{"compound": "tetragonal Al2TlMn", "space_group": "I4/mmm", "method": "DFT (PBEsol)", "remark": "not the ground state", "bulk modulus B_0 [GPa]": 78}
{"compound": "hexagonal NbCsS2", "space_group": "P-6m2", "method": "MACE-MPA-0+D3(BJ) (machine-learned potential)", "bulk modulus B_0 [GPa]": 89}
{"compound": "monoclinic CdSrBa2S4", "space_group": "P2/m", "method": "DFT (PBEsol)", "bulk modulus B_0 [GPa]": 53}
{"compound": "monoclinic Sr5Ba3Si16", "space_group": "Pm", "method": "PET-OMAD-S (machine-learned potential)", "bulk modulus B_0 [GPa]": 34}
{"compound": "CuSbSe", "space_group": "Pmn21", "method": "PET-OMat-S (machine-learned potential)", "bulk modulus B_0 [GPa]": 65}
{"compound": "tetragonal SnBaN2", "space_group": "I-42d", "method": "DFT (PBEsol)", "bulk modulus B_0 [GPa]": 86}
{"compound": "trigonal Cu2MgBaP2", "space_group": "P-3m1", "method": "hybrid DFT (HSE06)", "bulk modulus B_0 [GPa]": 75}
{"compound": "cubic Ti2MgSrO6", "space_group": "Fm-3m", "method": "MACE-MPA-0+D3(BJ) (machine-learned potential)", "bulk modulus B_0 [GPa]": 186}
{"compound": "rhombohedral GaIn4N3As2", "space_group": "R3m", "method": "PET-MAD-S 1.6 (machine-learned potential)", "bulk modulus B_0 [GPa]": 89}
{"compound": "La2Co4SbAs3", "space_group": "Amm2", "method": "DFT (PBEsol)", "bulk modulus B_0 [GPa]": 115}
{"compound": "trigonal Zn3HgTe4", "space_group": "P3m1", "method": "DFT (PBEsol)", "bulk modulus B_0 [GPa]": 47}
{"compound": "orthorhombic Zn2BaO3", "space_group": "Immm", "method": "MACE-MPA-0 (machine-learned potential)", "bulk modulus B_0 [GPa]": 105}
{"compound": "tetragonal Mg2Rb2PSb", "space_group": "P4mm", "method": "PET-MAD-S 1.6 (machine-learned potential)", "bulk modulus B_0 [GPa]": 25}
{"compound": "Ta3NbPt", "space_group": "Cm", "method": "PET-OMat-S (machine-learned potential)", "bulk modulus B_0 [GPa]": 198}
{"compound": "orthorhombic GaRuMg", "space_group": "Cmcm", "method": "DFT (PBEsol)", "bulk modulus B_0 [GPa]": 77}
{"compound": "monoclinic AlInS2", "space_group": "C2/c", "method": "DFT (PBEsol)", "bulk modulus B_0 [GPa]": 24}
{"compound": "L10 CuPd", "method": "PET-OMAD-S (machine-learned potential)", "bulk modulus B_0 [GPa]": 168}
{"compound": "hexagonal Ni6NbGe", "space_group": "P-6m2", "method": "SevenNet-l3i5 (machine-learned potential)", "bulk modulus B_0 [GPa]": 203}
{"compound": "In3Sc2Au2Zn", "space_group": "P-4m2", "method": "DFT (PBEsol)", "bulk modulus B_0 [GPa]": 91}
{"compound": "In2GaAsBi2", "space_group": "I-4m2", "method": "PET-MAD-S 1.6 (machine-learned potential)", "bulk modulus B_0 [GPa]": 43}
{"compound": "rhombohedral Hf2Mg3", "space_group": "R-3m", "method": "SevenNet-l3i5 (machine-learned potential)", "bulk modulus B_0 [GPa]": 47}
{"compound": "trigonal ZnCd2Mg3Te6", "space_group": "P3m1", "method": "DFT (PBEsol)", "bulk modulus B_0 [GPa]": 39}
{"compound": "monoclinic HgPb2O2I2", "space_group": "C2/m", "method": "rVV10", "bulk modulus B_0 [GPa]": 36}
{"compound": "tetragonal AlInMgSe4", "space_group": "I-4", "method": "PET-OMat-S (machine-learned potential)", "bulk modulus B_0 [GPa]": 29}